First-principles data

| Formula | Symmetry | System | Functional | Result |
|---|---|---|---|---|
| NaFe4As12 | Im-3 | - | r2SCAN+DMFT at 600 K with no U on the anions and a fixed double counting, paramagnetic, from the conductivity under 0.5 eV | DMFT plasma frequency from the optical conductivity below 0.5 eV 2.77 eV |
| Zn3Al2SeS5 | R3, #146 | temperature: 300, mass of: Se, mass: 200.6 | Boltzmann equation in the hybrid HSE06, with Se's mass set to 200.6 | average lattice thermal conductivity at 300 K from the Boltzmann transport equation (HSE06, mass of one element changed) 7.01 W/mK; κL along the highest-κL direction with one element's mass modified (BTE, HSE06, 300 K) 7.12 W/mK; HSE06 Boltzmann-transport lattice thermal conductivity κl along the poorest-conducting direction at 300 K after mass substitution on one element 6.79 W/mK; lattice thermal conductivity anisotropy ratio κ_max/κ_min at 300 K (BTE, HSE06, one element's mass changed) 1.05; average isotopically pure lattice thermal conductivity at 300 K (BTE, HSE06, atomic mass of one element changed) 7.25 W/mK; HSE06-BTE average phonon linewidth normalized by frequency at 300 K with mass substitution on one element 1.49 % |
| SrCu(SeO3)2 | C2/c, #15 | - | r2SCAN+U | modulus of rigidity 23 GPa; elastic modulus (E) 60 GPa |
| Zn3TeS2 | Cc, #9 | - | hybrid DFT (HSE06) | calculated minimum vertical gap between the valence and conduction bands 2.58 eV |
| potassium magnesium sulfide (K2Mg3S4) | P2/c, #13 | - | r2SCAN, harmonic | lowest Γ-point optical phonon frequency (r2SCAN, negative if imaginary) 43 cm-1; highest zone-centre mode frequency from r²SCAN, neglecting LO–TO splitting 418 cm-1; min. cell-doubling phonon freq. (r2SCAN, imaginary as negative) 10 cm-1; r2SCAN most negative phonon frequency (0 if no imaginary modes) 0 cm-1; maximum phonon frequency (r2SCAN) 437 cm-1; centre of gravity of the r²SCAN vibrational density of states 205 cm-1 |
| manganese nickel germanide (MnNi3Ge2) | P63/mmc, #194 | - | r2SCAN+DMFT at 600 K with a fixed double counting, paramagnetic, with an assumed rate for phonons | DMFT resistivity at 600 K 108 μΩ cm; thermoelectric power calculated within DMFT at 600 K 16.3 μV K⁻¹ |
| K2Sr2Si2O7 | P-31m, #162 | - | r2SCAN with the gap of HSE06, with independent particles | highest principal refractive index n_max (λ → ∞) 1.65; oscillator energy in the single-oscillator model of refractive index dispersion 12.6 eV |
| Nb2GaC MAX phase | P63/mmc | - | DFT (r2SCAN) | majority-minus-minority spin polarisation of the current 0.00 %; min. plasma freq. over all directions 2.83 eV; largest plasma energy ħω_p along any direction 5.17 eV; resistivity–mean free path product 13.4 10⁻¹⁶ Ω m²; best-axis ρλ product 10.8 10⁻¹⁶ Ω m²; resistivity times electron mean free path along the axis where the product is largest 26.5 10⁻¹⁶ Ω m² |